Calculations on tetragonal Mn2Pd3Al in P4mm (no spin) with DFT-r2SCAN (remark: doubtful: it includes the strain energy of another functional's geometry) yield an energy relative to the ferromagnetic start of 1866 meV per Mn atom.
Calculations on monoclinic Ba2MnB2O6 in C2/m (spins alternating (001) planes) with DFT-HSE06 (remark: doubtful: it includes the strain energy of another functional's geometry) yield an energy relative to the ferromagnetic start of -0.55 meV per Mn atom.
With DFT-r2SCAN, we obtain for Mn2Ag2AsS6 in C2/m (spins alternating (001) planes) (remark: doubtful: it includes the strain energy of another functional's geometry) an energy relative to the ferromagnetic start of 3.66 meV per Mn atom.
Calculations on cubic NbMn2Ga in Fm-3m (no spin) with AM05 (remark: doubtful: it includes the strain energy of another functional's geometry) yield an energy relative to the ferromagnetic start of 98.19 meV per Mn atom.
Calculations on ZrNbMn2 in I41/amd (spins alternating (110) planes) with DFT-r2SCAN (remark: doubtful: it includes the strain energy of another functional's geometry) yield an energy relative to the ferromagnetic start of 9.85 meV per Mn atom.
With DFT-r2SCAN, we obtain for trigonal La6Mn2InGaS14 in P3 (no spin) (remark: doubtful: two programs disagree under PBEsol) an energy relative to the ferromagnetic start of 1987 meV per Mn atom.
With mBEEF, we obtain for tetragonal LaMn2GeSi in I4mm (spins alternating (100) planes) (remark: doubtful: it includes the strain energy of another functional's geometry) an energy relative to the ferromagnetic start of -305.9 meV per Mn atom.
With DFT-r2SCAN, we obtain for orthorhombic Mn2Pd4SiGe in Amm2 (no spin) (remark: doubtful: it includes the strain energy of another functional's geometry) an energy relative to the ferromagnetic start of 2152 meV per Mn atom.
With DFT-r2SCAN, we obtain for Mn3Al2B2 in Cmmm (spins alternating (001) planes) (remark: doubtful: the cells may be in different spin or electronic states, so their differences needn't come from the stated change) an energy relative to the ferromagnetic start of -44.95 meV per Mn atom.
Calculations on MnGe in P6/mmm (no spin) with AM05 (remark: doubtful: it includes the strain energy of another functional's geometry) yield an energy relative to the ferromagnetic start of 125.7 meV per Mn atom.
Calculations on trigonal InMnGaCl6 in P312 (no spin) with vdW-DF-C09 (remark: doubtful: it includes the strain energy of another functional's geometry) yield an energy relative to the ferromagnetic start of 1524 meV per Mn atom.
Calculations on tetragonal Mn2Au10AlIn in I4/mmm (spins alternating (101) planes) with DFT (LDA) (remark: doubtful: it includes the strain energy of another functional's geometry) yield an energy relative to the ferromagnetic start of 30.61 meV per Mn atom.
Calculations on MnGe4S5 in I4 (spins alternating (110) planes) with DFT-r2SCAN (remark: doubtful: it includes the strain energy of another functional's geometry) yield an energy relative to the ferromagnetic start of 10.10 meV per Mn atom.
With DFT-PBEsol, we obtain for tetragonal Hf2MnPt9 in P4/mmm (spins alternating (100) planes) (remark: doubtful) an energy relative to the ferromagnetic start of 41.94 meV per Mn atom.
Calculations on trigonal NbMn3Ga2C2 in P3m1 (no spin) with SOGGA (remark: doubtful: it includes the strain energy of another functional's geometry) yield an energy relative to the ferromagnetic start of 119.6 meV per Mn atom.
Calculations on monoclinic K2AgMnBr6 in C2/m (no spin) with DFT-PBEsol yield an energy relative to the ferromagnetic start of 1860 meV per Mn atom.
With DFT-r2SCAN, we obtain for cubic manganese(III) fluoride (MnF3) in Pm-3m (spins alternating (111) planes) (remark: doubtful: it includes the strain energy of another functional's geometry) an energy relative to the ferromagnetic start of 556.0 meV per Mn atom.
Calculations on tetragonal LaMnAl6 in P4/mmm (spins alternating (100) planes) with DFT-HSE06 (remark: doubtful: it includes the strain energy of another functional's geometry) yield an energy relative to the ferromagnetic start of 108.2 meV per Mn atom.
Calculations on monoclinic Mn3Pd7 in C2/m (no spin) with DFT-PBEsol (remark: doubtful) yield an energy relative to the ferromagnetic start of 1136 meV per Mn atom.
Calculations on Cd3MnTe4 in R3m (spins alternating (0001) planes) with DFT (LDA) (remark: doubtful: it includes the strain energy of another functional's geometry) yield an energy relative to the ferromagnetic start of -1.27 meV per Mn atom.
With DFT-PBEsol, we obtain for tetragonal BaLa2MnS5 in I4/mcm (no spin) an energy relative to the ferromagnetic start of 1236 meV per Mn atom.
Calculations on tetragonal Mn2AlSi in I4/mmm (no spin) with DFT (LDA) (remark: doubtful: it includes the strain energy of another functional's geometry) yield an energy relative to the ferromagnetic start of -100.7 meV per Mn atom.
With LAK, we obtain for trigonal PbMn2F6 in P-31m (spins alternating (0001) planes) (remark: doubtful: it includes the strain energy of another functional's geometry) an energy relative to the ferromagnetic start of -0.63 meV per Mn atom.
With DFT (LDA), we obtain for Mn5Pt4Au in P4/mmm (no spin) (remark: doubtful: it includes the strain energy of another functional's geometry) an energy relative to the ferromagnetic start of -49.45 meV per Mn atom.
With mBEEF, we obtain for orthorhombic MnPd11 in Immm (no spin) (remark: doubtful: it includes the strain energy of another functional's geometry) an energy relative to the ferromagnetic start of 2870 meV per Mn atom.
With DFT-HSE06, we obtain for MnPd2Al4 in R-3m (spins alternating (10-10) planes) (remark: doubtful: it includes the strain energy of another functional's geometry) an energy relative to the ferromagnetic start of 98.54 meV per Mn atom.
Calculations on orthorhombic Mn2AlGaGe2 in Imma (spins alternating (110) planes) with DFT-HSE06 (remark: doubtful: it includes the strain energy of another functional's geometry) yield an energy relative to the ferromagnetic start of -71.22 meV per Mn atom.
Calculations on orthorhombic Li5MnPt6 in Immm (no spin) with optPBE-vdW (remark: doubtful: it includes the strain energy of another functional's geometry) yield an energy relative to the ferromagnetic start of 1095 meV per Mn atom.
Calculations on hexagonal ScMn6Al2Ge4 in P-6m2 (spins alternating (10-11) planes) with DFT-r2SCAN (remark: doubtful: it includes the strain energy of another functional's geometry) yield an energy relative to the ferromagnetic start of 103.0 meV per Mn atom.
Calculations on trigonal Na2MnF6 in P-31m (spins alternating (0001) planes) with TM (remark: doubtful: it includes the strain energy of another functional's geometry) yield an energy relative to the ferromagnetic start of -0.88 meV per Mn atom.
With BEEF-vdW, we obtain for MnS6F2 in C2/m (spins alternating (001) planes) (remark: doubtful: it includes the strain energy of another functional's geometry) an energy relative to the ferromagnetic start of -12.08 meV per Mn atom.
Calculations on monoclinic Li2GaMnSe4 in P2/m (spins alternating (001) planes) with DFT-r2SCAN (remark: doubtful: it includes the strain energy of another functional's geometry) yield an energy relative to the ferromagnetic start of 32.19 meV per Mn atom.